{"formula": "GeS", "sg": "R3m", "xc": "rev-vdW-DF2", "remark": "without LO-TO splitting", "maximum zone-center phonon frequency (no LO-TO splitting) [1/cm]": 192}
{"formula": "monoclinic Ti3CuAl2", "sg": "P2/m, monoclinic", "xc": "EAM (force field)", "remark": "without LO-TO splitting", "maximum zone-center phonon frequency (no LO-TO splitting) [1/cm]": 315}
{"formula": "monoclinic HfWMo2N4", "sg": "C2/m, monoclinic", "xc": "SevenNet-l3i5 (machine-learned potential)", "remark": "without LO-TO splitting", "maximum zone-center phonon frequency (no LO-TO splitting) [1/cm]": 534}
{"formula": "trigonal SnPtS4", "sg": "P-3m1, trigonal", "xc": "MACE-MPA-0+D3(BJ) (machine-learned potential)", "remark": "without LO-TO splitting", "maximum zone-center phonon frequency (no LO-TO splitting) [1/cm]": 337}